Relaxed structures from a DFT study of H2O adsorbed on Mo(110) precovered with 2.3 acac per nm²

They can include metastable forms and reference structures, such as a clean host or a free molecule. Learned potentials proposed many of the starting structures, and made any amorphous part.

A slab (C20H30Mo100O9), relaxed in rev-vdW-DF2 with the first 50 atoms held:
159
Lattice="13.6343 0 0 -4.5448 12.8545 0 0 0 25" pbc="T T F"
Mo 0 0 6
Mo 2.727 0 6
Mo 5.454 0 6
Mo 8.181 0 6
Mo 10.907 0 6
Mo -0.909 2.571 6
Mo 1.818 2.571 6
Mo 4.545 2.571 6
Mo 7.272 2.571 6
Mo 9.998 2.571 6
Mo -1.818 5.142 6
Mo 0.909 5.142 6
Mo 3.636 5.142 6
Mo 6.363 5.142 6
Mo 9.089 5.142 6
Mo -2.727 7.713 6
Mo 0 7.713 6
Mo 2.727 7.713 6
Mo 5.454 7.713 6
Mo 8.181 7.713 6
Mo -3.636 10.284 6
Mo -0.909 10.284 6
Mo 1.818 10.284 6
Mo 4.545 10.284 6
Mo 7.272 10.284 6
Mo 0.909 1.286 8.226
Mo 3.636 1.286 8.226
Mo 6.363 1.286 8.226
Mo 9.089 1.286 8.226
Mo 11.816 1.286 8.226
Mo 0 3.856 8.226
Mo 2.727 3.856 8.226
Mo 5.454 3.856 8.226
Mo 8.181 3.856 8.226
Mo 10.907 3.856 8.226
Mo -0.909 6.427 8.226
Mo 1.818 6.427 8.226
Mo 4.545 6.427 8.226
Mo 7.272 6.427 8.226
Mo 9.999 6.427 8.226
Mo -1.818 8.998 8.226
Mo 0.909 8.998 8.226
Mo 3.636 8.998 8.226
Mo 6.363 8.998 8.226
Mo 9.089 8.998 8.226
Mo -2.727 11.569 8.226
Mo 0 11.569 8.226
Mo 2.727 11.569 8.226
Mo 5.454 11.569 8.226
Mo 8.181 11.569 8.226
Mo 10.934 0.024 10.43
Mo 7.261 2.542 10.438
Mo 12.716 2.584 10.444
Mo -1.792 5.156 10.421
Mo 6.378 5.165 10.434
Mo -2.719 7.691 10.406
Mo 5.455 7.718 10.403
Mo 1.843 10.314 10.434
Mo -1.797 12.848 10.437
Mo 0.93 12.844 10.441
Mo -4.517 12.852 10.435
Mo 1.806 2.56 10.454
Mo 4.527 2.564 10.467
Mo 9.973 2.583 10.496
Mo 0.916 5.142 10.463
Mo 3.624 5.135 10.486
Mo 9.088 5.122 10.491
Mo -0.001 7.727 10.485
Mo 2.733 7.696 10.456
Mo 8.187 7.712 10.473
Mo -3.637 10.294 10.46
Mo -0.917 10.278 10.486
Mo 4.546 10.286 10.482
Mo 7.256 10.298 10.465
Mo 3.674 12.85 10.47
Mo 0.882 1.21 12.514
Mo 9.106 8.952 12.539
Mo 6.366 1.2 12.558
Mo 3.658 1.317 12.633
Mo 11.831 1.259 12.552
Mo 5.508 3.807 12.59
Mo -0.845 6.444 12.627
Mo 7.199 6.405 12.633
Mo 9.984 6.356 12.64
Mo -1.979 8.933 12.648
Mo 6.296 8.928 12.646
Mo 0.953 8.989 12.635
Mo 3.62 8.986 12.617
Mo 9.147 1.359 12.667
Mo 2.656 3.81 12.658
Mo 8.047 3.816 12.722
Mo -0.034 3.864 12.677
Mo 11.01 3.884 12.652
Mo 1.805 6.396 12.651
Mo 4.58 6.402 12.657
Mo -0.046 11.525 12.654
Mo 8.148 11.541 12.65
Mo -2.741 11.555 12.68
Mo 2.712 11.557 12.653
Mo 5.481 11.649 12.711
O 7.818 9.873 14.036
O -1.121 7.882 14.248
O 3.485 2.715 14.31
O 8.968 2.793 14.322
O 2.5 5.315 14.336
O 7.882 5.325 14.298
O -2.377 10.328 14.333
O 3.207 10.334 14.334
C 5.583 10.327 14.481
C 0.053 8.557 14.648
C 0.052 10.048 14.559
C -1.142 10.945 14.604
C 6.943 10.903 14.557
C 4.721 3.291 14.664
C 10.183 3.426 14.673
C 10.227 4.884 14.744
C 3.818 5.774 14.669
C 9.145 5.862 14.657
H 5.521 9.217 14.717
C 4.347 11.094 14.654
C 4.823 4.718 14.776
O 0.366 3.89 14.964
H 1.203 4.439 15.034
H 5.68 1.41 15.156
H 0.64 2.977 15.186
H 0.883 10.447 15.155
H 5.748 5.04 15.266
H 11.1 5.249 15.297
H 11.17 1.627 15.351
H 3.292 7.702 15.516
H 8.301 7.655 15.511
C 5.554 2.426 15.581
H -2.022 12.62 15.648
C 10.947 2.645 15.715
H 6.551 2.859 15.74
H 8.56 11.822 15.659
H 3.151 12.557 15.671
C 3.838 6.79 15.79
H 0.86 6.893 15.778
C 9.055 6.894 15.758
C 7.519 11.503 15.82
C -1.227 11.873 15.797
C 4.092 12.009 15.828
H 10.022 7.402 15.888
C 0.614 7.956 15.911
H -0.278 12.407 15.945
H 4.889 12.753 15.948
H 11.891 3.142 15.966
H 4.88 7.071 16.008
H 6.938 12.376 16.139
H 1.513 8.493 16.237
H 5.047 2.311 16.56
H 10.335 2.554 16.634
H 7.501 10.755 16.634
H 3.395 6.37 16.714
H 8.776 6.414 16.716
H -0.148 8.038 16.709
H -1.454 11.293 16.712
H 4.007 11.423 16.763

A slab (C20H30Mo100O9), relaxed in rev-vdW-DF2 with the first 50 atoms held:
159
Lattice="13.6343 0 0 -4.5448 12.8545 0 0 0 25" pbc="T T F"
Mo 0 0 6
Mo 2.727 0 6
Mo 5.454 0 6
Mo 8.181 0 6
Mo 10.907 0 6
Mo -0.909 2.571 6
Mo 1.818 2.571 6
Mo 4.545 2.571 6
Mo 7.272 2.571 6
Mo 9.998 2.571 6
Mo -1.818 5.142 6
Mo 0.909 5.142 6
Mo 3.636 5.142 6
Mo 6.363 5.142 6
Mo 9.089 5.142 6
Mo -2.727 7.713 6
Mo 0 7.713 6
Mo 2.727 7.713 6
Mo 5.454 7.713 6
Mo 8.181 7.713 6
Mo -3.636 10.284 6
Mo -0.909 10.284 6
Mo 1.818 10.284 6
Mo 4.545 10.284 6
Mo 7.272 10.284 6
Mo 0.909 1.286 8.226
Mo 3.636 1.286 8.226
Mo 6.363 1.286 8.226
Mo 9.089 1.286 8.226
Mo 11.816 1.286 8.226
Mo 0 3.856 8.226
Mo 2.727 3.856 8.226
Mo 5.454 3.856 8.226
Mo 8.181 3.856 8.226
Mo 10.907 3.856 8.226
Mo -0.909 6.427 8.226
Mo 1.818 6.427 8.226
Mo 4.545 6.427 8.226
Mo 7.272 6.427 8.226
Mo 9.999 6.427 8.226
Mo -1.818 8.998 8.226
Mo 0.909 8.998 8.226
Mo 3.636 8.998 8.226
Mo 6.363 8.998 8.226
Mo 9.089 8.998 8.226
Mo -2.727 11.569 8.226
Mo 0 11.569 8.226
Mo 2.727 11.569 8.226
Mo 5.454 11.569 8.226
Mo 8.181 11.569 8.226
Mo 0.017 0.005 10.434
Mo 10.925 0.021 10.431
Mo 7.26 2.557 10.438
Mo 12.712 2.582 10.44
Mo -1.804 5.17 10.422
Mo 6.383 5.167 10.434
Mo -2.724 7.717 10.403
Mo 2.752 7.687 10.432
Mo 5.461 7.712 10.399
Mo 3.659 12.849 10.448
Mo 5.455 0.006 10.454
Mo 1.814 2.556 10.465
Mo 4.523 2.58 10.462
Mo 9.969 2.586 10.496
Mo 0.921 5.142 10.456
Mo 3.628 5.131 10.478
Mo 9.092 5.133 10.5
Mo -0.008 7.733 10.463
Mo 8.196 7.71 10.496
Mo -0.917 10.306 10.477
Mo 1.814 10.287 10.459
Mo 4.546 10.283 10.476
Mo 7.261 10.295 10.473
Mo 9.983 10.258 10.453
Mo -1.799 12.839 10.479
Mo 0.823 1.249 12.543
Mo 6.397 1.245 12.536
Mo -0.911 6.424 12.536
Mo 0.951 8.927 12.547
Mo 11.809 1.251 12.557
Mo 5.483 3.83 12.592
Mo 1.766 6.4 12.619
Mo 7.206 6.415 12.62
Mo 6.294 8.922 12.642
Mo 3.62 8.982 12.598
Mo 9.141 8.972 12.581
Mo 3.652 1.269 12.715
Mo 9.137 1.355 12.664
Mo -0.04 3.843 12.669
Mo 2.649 3.807 12.655
Mo 8.049 3.821 12.721
Mo 10.994 3.888 12.658
Mo 4.558 6.403 12.665
Mo 10.038 6.401 12.702
Mo -1.874 9.051 12.726
Mo 8.141 11.542 12.674
Mo -2.83 11.611 12.655
Mo 0.069 11.592 12.708
Mo 2.711 11.585 12.661
Mo 5.456 11.642 12.704
O 7.768 9.869 14.053
O -0.055 9.978 14.064
O 3.462 2.787 14.321
O 8.954 2.784 14.319
O 2.404 5.302 14.308
O 7.903 5.329 14.267
O 3.135 10.281 14.298
O -0.73 12.627 14.345
C 5.51 10.299 14.455
C 6.863 10.895 14.554
C 4.261 11.062 14.622
C 4.694 3.379 14.666
C 10.179 3.399 14.67
C 4.759 4.822 14.741
C 3.691 5.826 14.653
C 9.153 5.849 14.691
H 5.459 9.203 14.735
C -1.99 12.147 14.735
C 10.231 4.861 14.76
C -1.246 9.613 14.752
C -2.193 10.725 14.861
O 0.256 3.986 14.963
H 1.107 4.521 15.019
H 5.599 1.513 15.287
H 0.494 3.084 15.254
H 5.659 5.177 15.256
H 11.101 5.205 15.33
H 1.914 1.253 15.371
H 11.147 1.588 15.352
H -3.094 10.461 15.425
C 5.507 2.556 15.638
H 2.904 7.632 15.552
H 8.277 7.602 15.598
H -0.394 7.844 15.636
C 1.913 0.217 15.746
C 10.921 2.605 15.72
H 3.005 12.434 15.69
H 6.514 2.975 15.765
C 3.597 6.812 15.797
H 8.408 11.803 15.751
C 3.991 11.958 15.809
C 8.992 6.804 15.851
C -0.983 8.724 15.938
C 7.369 11.466 15.857
H 4.735 12.76 15.895
H 11.861 3.098 15.995
H 4.586 7.248 16.009
H -3.658 12.773 15.987
H 9.955 7.27 16.099
H 6.765 12.325 16.171
H -1.931 8.379 16.371
H 5.003 2.527 16.624
H 10.292 2.51 16.626
H 2.51 0.205 16.678
H 3.24 6.308 16.716
H 8.624 6.266 16.746
H -0.426 9.273 16.72
H 7.324 10.697 16.652
H 3.984 11.37 16.745

A slab (C20H30Mo100O9), relaxed in rev-vdW-DF2 with the first 50 atoms held:
159
Lattice="13.6343 0 0 -4.5448 12.8545 0 0 0 25" pbc="T T F"
Mo 0 0 6
Mo 2.727 0 6
Mo 5.454 0 6
Mo 8.181 0 6
Mo 10.907 0 6
Mo -0.909 2.571 6
Mo 1.818 2.571 6
Mo 4.545 2.571 6
Mo 7.272 2.571 6
Mo 9.998 2.571 6
Mo -1.818 5.142 6
Mo 0.909 5.142 6
Mo 3.636 5.142 6
Mo 6.363 5.142 6
Mo 9.089 5.142 6
Mo -2.727 7.713 6
Mo 0 7.713 6
Mo 2.727 7.713 6
Mo 5.454 7.713 6
Mo 8.181 7.713 6
Mo -3.636 10.284 6
Mo -0.909 10.284 6
Mo 1.818 10.284 6
Mo 4.545 10.284 6
Mo 7.272 10.284 6
Mo 0.909 1.286 8.226
Mo 3.636 1.286 8.226
Mo 6.363 1.286 8.226
Mo 9.089 1.286 8.226
Mo 11.816 1.286 8.226
Mo 0 3.856 8.226
Mo 2.727 3.856 8.226
Mo 5.454 3.856 8.226
Mo 8.181 3.856 8.226
Mo 10.907 3.856 8.226
Mo -0.909 6.427 8.226
Mo 1.818 6.427 8.226
Mo 4.545 6.427 8.226
Mo 7.272 6.427 8.226
Mo 9.999 6.427 8.226
Mo -1.818 8.998 8.226
Mo 0.909 8.998 8.226
Mo 3.636 8.998 8.226
Mo 6.363 8.998 8.226
Mo 9.089 8.998 8.226
Mo -2.727 11.569 8.226
Mo 0 11.569 8.226
Mo 2.727 11.569 8.226
Mo 5.454 11.569 8.226
Mo 8.181 11.569 8.226
Mo 0.017 0.005 10.434
Mo 10.926 0.021 10.431
Mo 7.26 2.557 10.438
Mo 12.712 2.582 10.44
Mo -1.804 5.17 10.422
Mo 6.383 5.168 10.435
Mo -2.724 7.717 10.403
Mo 2.751 7.688 10.432
Mo 5.46 7.713 10.399
Mo 3.66 12.849 10.449
Mo 5.455 0.006 10.454
Mo 1.814 2.556 10.465
Mo 4.524 2.581 10.462
Mo 9.969 2.585 10.495
Mo 0.92 5.143 10.456
Mo 3.628 5.131 10.478
Mo 9.092 5.133 10.5
Mo -0.008 7.734 10.463
Mo 8.197 7.71 10.496
Mo -0.916 10.306 10.477
Mo 1.813 10.288 10.46
Mo 4.546 10.284 10.476
Mo 7.262 10.294 10.473
Mo 9.983 10.257 10.453
Mo -1.799 12.84 10.478
Mo 0.823 1.249 12.542
Mo 6.398 1.246 12.536
Mo -0.911 6.424 12.536
Mo 0.949 8.927 12.55
Mo 11.809 1.252 12.556
Mo 5.484 3.831 12.593
Mo 1.766 6.401 12.619
Mo 7.207 6.415 12.62
Mo 6.294 8.922 12.642
Mo 3.619 8.984 12.599
Mo 9.143 8.971 12.58
Mo 3.653 1.27 12.715
Mo 9.136 1.354 12.664
Mo -0.041 3.843 12.669
Mo 2.649 3.808 12.655
Mo 8.049 3.821 12.721
Mo 10.995 3.888 12.658
Mo 4.557 6.404 12.664
Mo 10.038 6.4 12.703
Mo -1.874 9.051 12.726
Mo 8.141 11.542 12.674
Mo -2.83 11.612 12.653
Mo 0.069 11.594 12.71
Mo 2.71 11.585 12.662
Mo 5.457 11.642 12.704
O 7.768 9.861 14.049
O -0.06 9.98 14.066
O 3.464 2.791 14.321
O 8.953 2.782 14.318
O 2.402 5.303 14.309
O 7.905 5.328 14.266
O 3.139 10.287 14.301
O -0.728 12.632 14.347
C 5.514 10.299 14.455
C 6.871 10.89 14.555
C 4.267 11.065 14.623
C 4.695 3.384 14.666
C 10.179 3.396 14.669
C 4.759 4.827 14.741
C 3.689 5.829 14.653
C 9.155 5.846 14.693
H 5.46 9.204 14.736
C -1.992 12.157 14.733
C 10.232 4.857 14.761
C -1.253 9.621 14.754
C -2.198 10.736 14.86
O 0.256 3.985 14.964
H 1.106 4.522 15.019
H 5.6 1.519 15.291
H 11.151 1.583 15.342
H 0.497 3.083 15.255
H 5.657 5.183 15.256
H 11.102 5.2 15.331
H 1.951 1.271 15.372
H -3.1 10.475 15.425
C 5.508 2.562 15.641
H 2.897 7.633 15.551
H 8.28 7.596 15.604
H -0.406 7.853 15.646
C 1.908 0.232 15.738
C 10.922 2.598 15.715
H 3.026 12.454 15.688
H 6.515 2.982 15.767
C 3.593 6.816 15.796
H 8.431 11.752 15.764
C 4.003 11.963 15.81
C 8.993 6.797 15.855
C -0.994 8.736 15.943
C 7.382 11.448 15.861
H -3.678 12.818 15.946
H 4.759 12.752 15.901
H 11.861 3.091 15.993
H 4.58 7.255 16.008
H 9.956 7.262 16.106
H 6.802 12.325 16.171
H -1.944 8.394 16.375
H 5.003 2.534 16.626
H 10.293 2.497 16.62
H 2.478 0.194 16.687
H 3.238 6.312 16.716
H 8.624 6.256 16.748
H -0.438 9.286 16.725
H 7.31 10.682 16.657
H 3.984 11.372 16.745

A slab (C20H30Mo100O9), relaxed in rev-vdW-DF2 with the first 50 atoms held:
159
Lattice="13.6343 0 0 -4.5448 12.8545 0 0 0 25" pbc="T T F"
Mo 0 0 6
Mo 2.727 0 6
Mo 5.454 0 6
Mo 8.181 0 6
Mo 10.907 0 6
Mo -0.909 2.571 6
Mo 1.818 2.571 6
Mo 4.545 2.571 6
Mo 7.272 2.571 6
Mo 9.998 2.571 6
Mo -1.818 5.142 6
Mo 0.909 5.142 6
Mo 3.636 5.142 6
Mo 6.363 5.142 6
Mo 9.089 5.142 6
Mo -2.727 7.713 6
Mo 0 7.713 6
Mo 2.727 7.713 6
Mo 5.454 7.713 6
Mo 8.181 7.713 6
Mo -3.636 10.284 6
Mo -0.909 10.284 6
Mo 1.818 10.284 6
Mo 4.545 10.284 6
Mo 7.272 10.284 6
Mo 0.909 1.286 8.226
Mo 3.636 1.286 8.226
Mo 6.363 1.286 8.226
Mo 9.089 1.286 8.226
Mo 11.816 1.286 8.226
Mo 0 3.856 8.226
Mo 2.727 3.856 8.226
Mo 5.454 3.856 8.226
Mo 8.181 3.856 8.226
Mo 10.907 3.856 8.226
Mo -0.909 6.427 8.226
Mo 1.818 6.427 8.226
Mo 4.545 6.427 8.226
Mo 7.272 6.427 8.226
Mo 9.999 6.427 8.226
Mo -1.818 8.998 8.226
Mo 0.909 8.998 8.226
Mo 3.636 8.998 8.226
Mo 6.363 8.998 8.226
Mo 9.089 8.998 8.226
Mo -2.727 11.569 8.226
Mo 0 11.569 8.226
Mo 2.727 11.569 8.226
Mo 5.454 11.569 8.226
Mo 8.181 11.569 8.226
Mo 5.479 0.029 10.42
Mo 8.193 0.012 10.407
Mo 9.089 5.136 10.441
Mo -1.806 5.156 10.417
Mo 0.907 5.16 10.447
Mo 6.37 5.154 10.407
Mo -0.01 7.713 10.442
Mo 5.457 7.685 10.408
Mo 10.906 7.704 10.427
Mo -3.606 10.312 10.426
Mo -4.517 12.852 10.446
Mo 2.763 0.007 10.461
Mo 10.019 2.549 10.489
Mo 1.801 2.559 10.468
Mo 4.513 2.586 10.499
Mo 7.279 2.577 10.453
Mo 12.714 2.562 10.497
Mo 3.629 5.12 10.501
Mo 2.73 7.712 10.473
Mo 8.157 7.725 10.48
Mo -0.901 10.292 10.479
Mo 1.798 10.298 10.468
Mo 4.538 10.283 10.46
Mo 7.271 10.268 10.478
Mo 6.357 12.834 10.456
Mo 6.418 1.289 12.535
Mo 0.891 1.173 12.616
Mo 8.133 3.91 12.577
Mo -0.912 6.443 12.636
Mo 1.744 6.39 12.625
Mo 10.022 6.383 12.552
Mo 3.645 8.945 12.56
Mo -1.828 8.991 12.593
Mo 9.136 8.974 12.608
Mo 5.386 11.534 12.599
Mo -2.74 11.57 12.649
Mo 2.735 11.573 12.637
Mo 11.828 1.161 12.675
Mo 9.091 1.298 12.653
Mo 3.688 1.374 12.664
Mo -0.061 3.834 12.654
Mo 2.617 3.834 12.695
Mo 5.57 3.895 12.685
Mo 10.859 3.942 12.682
Mo 4.532 6.379 12.657
Mo 7.317 6.45 12.658
Mo 6.197 8.927 12.699
Mo 0.878 8.961 12.669
Mo 8.167 11.48 12.65
Mo 0.044 11.678 12.697
O 2.401 9.929 14.059
O 10.508 1.712 14.229
O -0.369 1.452 14.266
O 3.558 2.812 14.3
O 2.4 5.327 14.306
O 7.145 7.876 14.284
O -2.204 10.323 14.318
O 6.013 10.414 14.259
C 0.166 10.385 14.474
C 8.352 8.524 14.638
C 1.52 10.959 14.562
C -1.088 11.114 14.642
C -0.273 2.807 14.666
C 10.721 3.029 14.693
C 4.745 3.465 14.697
C 12.086 3.521 14.749
C 3.653 5.877 14.668
H 0.115 9.262 14.683
C 8.368 9.983 14.696
C 7.265 10.944 14.66
C 4.751 4.92 14.773
O -0.898 6.579 15.054
H -0.003 6.98 15.126
H -1.525 7.325 15.167
H 9.246 10.357 15.234
H -1.473 4.451 15.316
H 5.608 5.306 15.335
H 5.743 1.675 15.377
H 8.709 3.275 15.427
H 9.331 6.734 15.364
H 2.806 7.681 15.505
H 1.641 2.52 15.631
H 3.113 11.938 15.649
H -2.327 12.557 15.642
H 6.372 12.65 15.639
C 5.51 2.69 15.742
C 9.123 7.768 15.695
C 0.671 2.995 15.831
C 9.746 3.434 15.769
C 3.546 6.91 15.768
C 2.083 11.588 15.815
C 7.145 11.892 15.829
C -1.373 12.031 15.807
H 4.514 7.411 15.922
H 10.074 8.276 15.911
H -0.593 12.793 15.927
H 6.457 3.188 15.989
H 0.854 4.065 16.01
H 9.865 4.495 16.027
H 8.096 12.419 15.995
H 1.477 12.448 16.124
H 8.535 7.716 16.631
H 2.089 10.85 16.638
H 0.231 2.552 16.745
H 4.905 2.6 16.665
H 9.909 2.828 16.68
H 3.242 6.432 16.719
H 6.883 11.33 16.745
H -1.45 11.45 16.746
